r²SCAN+D3(BJ)-ATM gives a two-dimensional crystal of Hf1 Pt1 Se6 Sn1 (Cm) (1 monolayer) a calculated smallest direct gap of 1.407 eV.
HSE06 gives a (001)-oriented surface of scheelite-type strontium chromate (t_film = 12.3 Å) a calculated smallest direct gap of 3.983 eV.
When SnS (orthorhombic, Pnma) is measured, the smallest direct gap is 1.3 eV. MS0 gives tin(II) sulfide (P212121) a calculated smallest direct gap of 1.361 eV.
evGW0@r²SCAN gives a (001)-oriented surface of ordered BaSe0.5Te0.5 (Pmmn) (t_film = 9.6 Å) a calculated smallest direct gap of 3.735 eV.
LDA gives a (110)-oriented surface of Cd1 Se5 Sn4 (I4/m) (t_film = 13.2 Å) a calculated smallest direct gap of 0.688 eV.
r2SCAN gives a (100)-oriented surface of O6 Pt1 Sr2 Ti1 (I4/m) (t_film = 8.2 Å) a calculated smallest direct gap of 0.335 eV.
HISS gives a (010)-oriented surface of Ba1 La1 N1 O1 (Pca21) (t_film = 8.6 Å) a calculated smallest direct gap of 1.490 eV.
HISS gives the (10-10) surface of RaSr2S3 (P-3m1) (11.3 Å film) a calculated smallest direct gap of 1.719 eV.